- trigonal Ti6Ga2C (P-3m1): r2SCAN K_0 132 GPa
- YGe3 (Cmcm): PBEsol K_0 83 GPa
- triclinic K4TeO4 (P-1): r2SCAN K_0 31 GPa
- hexagonal Hf6NiSn2 (P-62m): r2SCAN K_0 129 GPa
- HfZr2C2 (C2/c): r2SCAN K_0 170 GPa
- orthorhombic GdScS3 (Pnma): r2SCAN K_0 80 GPa
- orthorhombic BaSrPtZn (Amm2): r2SCAN K_0 32 GPa
- orthorhombic Sr4Nb3O10 (Pbca): r2SCAN K_0 159 GPa
- cubic TiCo6Ni (Fm-3m): r2SCAN K_0 186 GPa
- Y5Co2Au (I4/mcm): r2SCAN K_0 65 GPa
- Y5Si2Sb2 (Cmce): r2SCAN K_0 63 GPa
- orthorhombic NaCuZrS3 (Cmcm): r2SCAN K_0 47 GPa
- monoclinic Y5Ru2O12 (C2/m): r2SCAN K_0 167 GPa
- CaSn4Te5 (I4/mmm): r²SCAN+rVV10 K_0 45 GPa
- Li2SiSe3 (Cc): r²SCAN+rVV10 K_0 33 GPa
- tetragonal MgGa2Te4 (I-4): r²SCAN+rVV10 K_0 32 GPa
- monoclinic Ag2NiGeO4 (P2/m): r²SCAN+U K_0 155 GPa
- rhombohedral In3Se2S2 (R-3m): r2SCAN K_0 30 GPa
- V3O6(AsO4) (P-1): r²SCAN+U K_0 25 GPa
- MgCu2Ga3 (Immm): r2SCAN K_0 89 GPa
- cubic Ca3Rh4Ga4 (I-43m): r2SCAN K_0 101 GPa
- tetragonal Sr2As (I4/mmm): r²SCAN+rVV10 K_0 35 GPa
- spinel Ni2CoO4 (Fd-3m): r2SCAN K_0 211 GPa
- monoclinic InAlTe3 (Cc): r2SCAN K_0 24 GPa